[rVV10] orthorhombic ordered Ba₂Sb₀.₅As₀.₅ (space group Cmcm, No. 63): density of states within about 0.4 eV of the Fermi level = 0.689 states/eV per atom
[r2SCAN meta-GGA] orthorhombic Hf₃ZrAu₄Al₄ (space group Imm2, No. 44) (remark: doubtful: the cells may differ in a second way, such as a distortion that only some of them made, so their differences needn't come from the stated change): density of states within about 0.4 eV of the Fermi level = 0.493 states/eV per atom, highest zone-centre vibration of the computed cell = 349.7 cm⁻¹
[r2SCAN+rVV10] monoclinic Pd₂InF₈ (space group C2/m, No. 12): density of states within about 0.4 eV of the Fermi level = 0.216 states/eV per atom
[r2SCAN meta-GGA] AlB2-type TaB2 (space group P6/mmm): density of states within about 0.4 eV of the Fermi level = 0.321 states/eV per atom, Drude plasma energy (mean over directions) = 9.326 eV, Drude plasma energy (in the basal plane) = 9.195 eV, Drude plasma energy (along c) = 9.582 eV, resistivity times mean free path, ρλ (mean over directions) = 5.763 10⁻¹⁶ Ω m², resistivity times mean free path, ρλ (in the basal plane) = 5.849 10⁻¹⁶ Ω m²
[r2SCAN meta-GGA] orthorhombic Sc₂Ti₂SiGe (space group Imma, No. 74): density of states within about 0.4 eV of the Fermi level = 0.792 states/eV per atom, highest zone-centre vibration of the computed cell = 328.0 cm⁻¹, energy of mixing from ScTiSi and ScTiGe in the P4/nmm structure = 0.209 meV/atom
[HSE12] tetragonal Al₄AsS₃ (space group I4/mmm, No. 139): density of states within about 0.4 eV of the Fermi level = 0.271 states/eV per atom, highest zone-centre vibration of the computed cell = 288.8 cm⁻¹
[rVV10] BaSrMg4Ag6 (space group P6/mmm), +4.5% biaxial strain in the (10-10) plane: density of states within about 0.4 eV of the Fermi level = 0.482 states/eV per atom
[BEEF-vdW] tetragonal ScTiZr₆Cu₄ (space group I4mm, No. 107), -2.4% biaxial strain in the (001) plane: density of states within about 0.4 eV of the Fermi level = 0.764 states/eV per atom